DFT results

According to r²SCAN, RbMn2PTe [I4mm] has a largest altermagnetic splitting between spin-up and spin-down bands of 0.91 eV, a mean altermagnetic spin-splitting energy ⟨ΔE⟩ of 0.335 eV and an altermagnetic (AM) stabilisation energy ΔE = min(E_non-AM) − min(EAM) of 2.6 meV per magnetic atom.
According to r²SCAN+U, VFe2O5 [C2/c, No. 15] has a largest altermagnetic splitting between spin-up and spin-down bands of 0.45 eV and a mean altermagnetic spin-splitting energy ⟨ΔE⟩ of 0.163 eV.